At the HSE06 on r2SCAN geometries level, a Ga atom (bonded to 4 O; 3.07 Å from the defect) at an O vacancy holding two H (charge +2; as one H on metal and a hydroxyl; the missing O was bonded to 3 Ga; nearest metals Ga at 1.8 Å, Ga at 1.9 Å, Ga at 2.2 Å, Ga at 3.4 Å and Ga at 3.7 Å) in amorphous GaZnO_x (Ga/Zn = 5/1) (remark: such values missed their lab check; a learned potential made the glass) shows a ⁷¹Ga quadrupole coupling C_Q (eQV_zz/h) of -24.7 MHz.

According to transition-state theory on ωB97M-V//r2SCAN+rVV10, the reaction OH* + MeSH → SMe* + H2O (MeSH = methanethiol) on amorphous SiO₂ surface with an OH density of 4.1 nm⁻² (1.45 nm² surface unit cell, gas-phase pressure of 10 Pa) (remark: r2SCAN+rVV10 missed its lab check on sticking probabilities; one patch of a glass that a learned potential made; the reference surface relaxed to a lower form; the slab has a lower form) has a log10 of the reverse rate constant in s⁻¹ at 250 °C of 2.5 and a decadic logarithm of the reaction probability per incident molecule at 250 °C of -18.0.

At the rev-vdW-DF2//r2SCAN+rVV10 level, the reaction O(surface) + F2(g) → 2 F(surface) + 1/2 O2(g) on fluorinated rutile SnO₂(110) (4.7 terminal F/nm², 4.7 bridging F/nm²) after replacement of 2.3 O/nm² with 2 F each (1.29 nm² surface cell) (remark: not checked against measurements; a rebuilt layer, which a real surface needn't reach; sensitive to the slab's thickness) shows an integral reaction energy at this coverage, averaged from zero coverage of -3.14 eV.

According to r2SCAN on r2SCAN+rVV10 geometries, an N atom (in C6H20N4Ta; bonded to 2 H and Ta; accepting an H bond from N) of the adsorbed product of the step N-Ta(NMe2)4* + NH3 → N-Ta(NH2)(NMe2)3* + HNMe2 (earlier: Ta(NMe2)5 binds at N-H and loses NMe2 as HNMe2) on β-Si₃N₄(0001) surface with 6.0 NH₂ and 6.0 NH groups per nm² (surface coverage 0.67 nm⁻²) (remark: the product may have lower forms) has a ground-state q_Bader(N) of -1.34 e, a Bader charge of N with the core hole (hole charge included) of -1.25 e and an increase in the adsorbate's Bader electron population with the core hole (an overestimate of the charge transfer) of 0.15.

According to GGA-PBEsol, the band of the Hf-O stretch of OH bonded to Hf (3 modes per cell) on a-HfO₂ (6.7 OH/nm²) (cell area 1.2 nm²) (remark: not checked against measurements; one small patch, and a learned potential made the glass; rough, from few k-points) has an IR intensity per cell summed over both in-plane directions of 260 km/mol.

According to B3LYP-D4/C-PCM with no outer waters, the aqueous [Cu(CHN₄)(H₂O)₄]⁺ ion (square pyramidal, doublet, ligand bound by 1 ring N; ligand, in any protonation state: tetrazolate) has a highest normal-mode frequency (harmonic) of 3835 cm^-1.

At the ωB97M-V//r2SCAN+rVV10 level, WF₆ on a free-standing MoS₂ monolayer (0.72 intact molecules per nm²) (remark: not checked against measurements) shows an adsorption energy, negative when adsorption is favourable of -0.31 eV.

At the r2SCAN ΔSCF level, the v_{Si}–Sn_{Ge} pair in zinc-blende SiGe (an ordered alloy, charge -2, atom: Si with 3 Ge at 2.40 to 2.44 Å and 1 Sn at 2.74 Å, 2.3 Å from the defect) (remark: such values missed their lab check; one k-point can split like atoms by about 0.3 eV; the frozen core may make Si's shifts 10 to 20% too large) shows a Si 2p core-level binding energy shift from the defect-free crystal of -0.91 eV, an initial-state component of the silicon 2p XPS chemical shift, referenced to the defect-free host of -0.75 eV and a screening contribution to the Si 2p binding-energy shift with respect to the pristine crystal of -0.16 eV.

At the r2SCAN+rVV10 level, antipolar o-Hf₀.₅Zr₀.₅O₂ (Pbca) with 3.12% of cation sites occupied by Ga and 3.12% by Ta (σ = 0, single SQS configuration, Hf₁₅Zr₁₅GaTaO₆₄) shows an effective coordination number (ECN) of Ta of 6.7, a mean Ta bond length of 2.048 Å, an effective coordination number (ECN) of O of 3.4 and a mean O bond length of 2.131 Å.

According to HSE, Cu_{Ti} in anatase TiO₂ (charge 0, spin 3/2, about C2v symmetry, nucleus: O with 2 Ti at 1.92 Å and 1 Cu at 1.97 Å, 1.97 Å from the atom with the most spin) (remark: a lower, rearranged state exists) has a ¹⁷O HFC principal value Aii (lowest in magnitude) of -6.34 MHz, a ¹⁷O principal hyperfine coupling constant (middle by magnitude) of -6.92 MHz, a ¹⁷O A-tensor eigenvalue of largest magnitude of -42.5 MHz and a core-polarization contribution to the ¹⁷O isotropic hyperfine coupling constant of 9.97 MHz.

At the RPBE//r2SCAN+rVV10 level, the reaction O-Zr(NMe2)3* + H2O → O-Zr(NMe2)2(OH)* + HNMe2 (co-reactant's ligand exchange; following O-H* + Zr(NMe2)4 → O-Zr(NMe2)3* + HNMe2; the grafted Zr is bonded to two O of the surface) on hydroxylated m-ZrO₂(-111) (4.5 bridging OH nm⁻²) (1.33 nm² surface cell) (remark: r2SCAN+rVV10 missed its lab check on barriers; a higher saddle may lie on the way; the barrier may be largely the molecule's release from another site) shows an activation barrier relative to the adsorbed state of 1.07 eV, an apparent barrier referenced to separated reactants of 0.53 eV and a ΔE‡_rev (adsorbed products) of 0.80 eV.

According to ωB97M-V//ωB97X-D3(BJ), MoOBr₃⁺ formation from gas-phase MoOBr₄ (e⁻ + MoOBr₄ → MoOBr₃⁺ + Br + 2e⁻) (remark: not checked against measurements) has a thermochemical threshold at 0 K of 9.61 eV.

At the DD-PBE0 on HSE06 geometries level, Nᵢ in β-Ga₂O₃ (space group C2/m) (charge 0, spin 1/2, about C1 symmetry, nucleus: O with 1 N at 1.32 Å and 1 Ga at 1.90 Å, 1.32 Å from the atom with the most spin) shows an isotropic ¹⁷O HFCC of -28.2 MHz, an electron–nuclear dipolar coupling constant T for ¹⁷O (A∥ = A_iso + 2T) of -45.6 MHz and a ∫(ρ↑ − ρ↓) dV over the atom's Voronoi cell of 0.245 electrons.

According to PBEsol (partly with r2SCAN force constants) + T-matrix, In on C's site in 4H-SiC (space group P63mc) (4H polytype, hexagonal (h) C site, charge +1, 2 unpaired electrons) (remark: not checked against measurements; the defect's scattering is probably a little low; a weak resonance can come from the cell's size; leaves out scattering by the defect's spin or reorientation; from a small supercell, whose images affect the defect strongly; sensitive to a small gap between the defect's levels) has a resonance frequency for phonon scattering of 2.8 THz.

At the r2SCAN-D4/SMD//B3LYP-D4 with 12 explicit outer waters level, the reaction [In(C₂H₄NO₂)(H₂O)₄]²⁺ ⇌ [In(C₂H₄NO₂)(OH)(H₂O)₃]⁺ + H⁺ in aqueous solution (ligand, in any protonation state: glycinate) (remark: the same calculation in ωB97M-V/SMD missed its lab check; the method's mean absolute error on like measurements is 2.6 log units) shows a pKa value at 25 °C of 1.4.

At the ωB97M-V/SMD//B3LYP-D4 level, the second transition state in the aqueous cleavage of the Si-Si bond of SiH(OH)-SiH2 in the ring SiH(OH)(SiH2)3 (a cluster model of amorphous silicon) by OH⁻ (3 further explicit waters, etchant at 1 mol/L, associative path; at this point: Si-Si breaks) shows a WBI of the Si–Si bond to the leaving group of 0.56, a partial charge on the central Si from IAO population analysis of 1.01 e and a q_IAO(leaving Si) of -0.11 e.

At the RPBE//r2SCAN+rVV10 level, the reaction SiMe3Cl → C3H8ClSi* + H* (by C-H scission; SiMe3Cl = chlorotrimethylsilane) on clean (110) facet of W (1.13 nm² supercell) (remark: r2SCAN+rVV10 missed its lab check on barriers) shows an activation energy from the adsorbed state of 0.82 eV and a transition-state energy referenced to the reactants at infinite separation of 1.08 eV.

At the HSE level, F on O's site in amorphous In-Ga oxide (In:Ga = 1:5) (mean over 4 sites with 1 In + 1 Ga around the defect's anion, Fermi level at the conduction band minimum, against ½F2 and ½O2) (remark: a learned potential made the glass; not checked against measurements; some of its traps are shallow in r2SCAN, and may ionise in a larger cell) shows an E_form, charge state -1 of 0.51 eV.

At the r²SCAN level, Sb_Si at the (211) twin boundary in C11b WSi₂ (substitutional at the most open Si site, one solute per 0.85 nm²) (remark: not checked against measurements) shows an E_seg relative to a substitutional site in bulk WSi₂ (negative if bound) of -1.24 eV.

At the r2SCAN+rVV10 level, one bismuth atom on an unsupported 1T-phase PtS₂ monolayer with one sulfur vacancy on the upper side (deposited from above, final relaxed position, 47 atoms in the periodic sheet) shows a HOMO energy referenced to vacuum at the atom-bearing face of -5.84 eV and an absolute LUMO level on the vacuum scale, atom side of -5.58 eV.

According to HISS, V_O with added Se near the a-SiO₂/a-InGaZnO₄ interface (model 2) (1.2 Å into the a-InGaZnO₄ from interface 1) (remark: one site in one model; the defect moves or rebonds away from this site; a nearby site is lower; a lower structure may be missing; its depth differs with its charge; not checked against measurements) has a binding energy Eb referenced to an isolated Se atom, positive for a bound state, with the defect charge unchanged at +2 of 1.22 eV, a detachment energy of selenium as a free atom when the Fermi level lies at the valence band edge of amorphous InGaZnO₄ of 1.22 eV and a Se binding energy with EF at midgap of a-InGaZnO₄ (free-atom reference, positive = bound) of 1.22 eV.

According to ωB97M-V with measured sublimation enthalpies, the reaction Ru(tmm)(CO)3(g) + 2 N2H4(g) → Ru(s) + 4 HCN(g) + 3 CO(g) + 5 H2(g) (tmm: trimethylenemethane) (remark: this method missed its lab check) has a ΔrH(298 K) of 4.14 eV.

At the rev-vdW-DF2 level, the band of the antisymmetric C-H stretch of CH2 bonded to C and N (one mode per cell) at the reacting site after the step Si-H* + Hf(NEtMe)4 → Si-Hf(NEtMe)3* + HNEtMe on dimerized Si(100) slab (2×1 reconstruction, one terminal H per dimer atom) (cell area 1.2 nm²) (remark: the product may have lower forms) shows a band position (harmonic approximation) of 2862 cm^-1.

According to PBE0-D3(BJ), gaseous SiF4(PH3) has a central-atom-to-ligand Si-F distance of 1.562 Å, a central-atom-to-ligand Si-P distance of 3.681 Å, an IAO atomic charge at the Si centre of 2.15 e and a net Bader charge on the Si center of 3.35 e.

At the r2SCAN+rVV10 level, the reaction In-O + H2O → In-OH + H-O of one molecule with one In-O bond in glassy InGaZnO₄ (at one 2.12 Å bond picked for a low transition state, with the attacked In bonded to 6 O, and the leaving O to 1 Zn and 2 In at angles of 116° and 138° to the bond, in the product) (remark: a learned potential made the glass; other bonds change too; the attacked bond doesn't fully break) shows an In–O distance for the scissile bond (attacked to departing atom) of 2.61 Å, a r(In_attacked–O_molecule) of 2.26 Å, a distance between the O of the molecule and the transferred H of 1.71 Å and a r(leaving O···transferred H) of 0.99 Å.

According to HSE06 (partly with r2SCAN force constants) + T-matrix and Boltzmann transport, O_{C} in cubic diamond (C) (defects of charge +2 at 1 × 10²⁰ cm⁻³, no scattering by free electrons or holes) (remark: the same calculation in r2SCAN missed its lab check on dopants that give free carriers; from a small supercell, whose images affect the defect strongly) has an average inverse relaxation time for phonon-defect scattering at 4 THz of 0.93 ns⁻¹, an average inverse relaxation time for phonon-defect scattering at 6 THz of 7.8 ns⁻¹, an average inverse relaxation time for phonon-defect scattering at 8 THz of 81 ns⁻¹, an average inverse relaxation time for phonon-defect scattering at 12 THz of 100 ns⁻¹, an average inverse relaxation time for phonon-defect scattering at 16 THz of 62 ns⁻¹ and an average inverse relaxation time for phonon-defect scattering at 24 THz of 76 ns⁻¹.

According to r2SCAN+rVV10 with HSE06 band edges, Taᵢ in 2H-WSe₂ (space group P6₃/mmc) (best-case growth conditions for incorporation, μ_Ta = -0.97 eV with the elemental standard state as zero) (remark: a lower state may be missing; not checked against measurements) has a defect formation energy at mid-gap of 5.87 eV.

At the r²SCAN level, Fᵢ in alpha-GaN (total magnetic moment 1 μB for q = 0 and 0 μB for q = -1) (remark: one charge is never the lowest (negative U); from an extrapolated curve; such barriers missed their lab check, and real ones can be far lower) shows an activation barrier for capture of an electron at charge 0, Marcus model of 0.09 eV, a classical barrier for hole capture at charge state -1 (configuration-coordinate diagram) of 0.31 eV and a hole capture barrier from Marcus theory (initial charge state -1) of 0.29 eV.

According to PBE0-D3(BJ)//ωB97X-D3(BJ), gaseous CuF (name: copper monofluoride) (remark: not checked against measurements; the double hybrid and the other functionals disagree) has a first adiabatic ionization energy of 10.27 eV.

According to r2SCAN+rVV10, Ti6 cluster adsorbed on the bare theta-TaN(0001) surface with Ta termination (not reacted with the substrate) (remark: this method missed its lab check; a larger cell may hold a lower, longer shape; the slab's magnetism may be an artefact) has an energy of the heaped or upright form less the flat-lying form of 1.53 eV.

At the LAK + Landauer transport level, the fcc Rh Σ7(321)[-111] symmetric tilt GB with H solute (interstitial, 3.7 solute atoms/nm²) (remark: the same calculation in r2SCAN missed its lab check on pure metals' clean boundaries; may not be converged) shows a change in specific resistance relative to the clean grain boundary of -0.010 fΩ m², an area-specific resistance of 0.485 fΩ m², a mean electron reflectivity of 53.0 % and a G/A (Landauer) of 1.093 ×10¹⁵ S/m².

At the r2SCAN on rescaled RPBE geometries level, the O–vacancy complex in Co (space group P6₃/mmc) (ferromagnetic, equilibrium vacancy concentration, p(O₂) = 1 bar, assuming no compound formation) (remark: not checked against measurements; this functional tends to overestimate metals' moments) shows a log10 of the oxygen solubility (atoms per host atom) at 100 °C of -8.8, a log10 of the oxygen solubility (atoms per host atom) at 400 °C of -6.5 and a log10 of the oxygen solubility (atoms per host atom) at 800 °C of -5.4.